CoPtCu2 (Cmmm, orthorhombic); r²SCAN; mean density of states in a window of roughly ±0.2 eV centred on EF 0.639 states/eV per atom; average electron speed at the Fermi level 3.976 10⁵ m/s; near-EF spin polarization -55.45 %; maximum local spin moment 2.113 Bohr magnetons